| Formula | Space group | Method | Average distance between Zr and its 5 nearest neighbours [angstrom] | Average distance between Hf and its 5 nearest neighbours [angstrom] |
|---|---|---|---|---|
| ordered Hf0.75Zr0.25Ta0.5Nb0.5Ge | C2 | r²SCAN | 2.792 | 2.791 |